Calculated properties

LAK on r2SCAN geometries predicts that an In atom (bonded to 5 O; 3.73 Å from the defect) at an O vacancy holding one H (charge -1; as H on metal; the missing O was bonded to 1 In, 1 Ga and 1 Zn; nearest metals Ga at 1.8 Å, Zn at 1.9 Å, In at 2.6 Å, Ga at 2.8 Å and Ga at 3.4 Å) in low-density amorphous structure of InGaZnO4 at 5.53 grams per cubic centimetre (remark: such values missed their lab check, which had only other elements; a learned potential made the glass; metals trap two of the electrons, and in HSE06 such forms are almost never as stable as charge +1) has a quadrupole coupling C_Q of ¹¹⁵In of 172 MHz.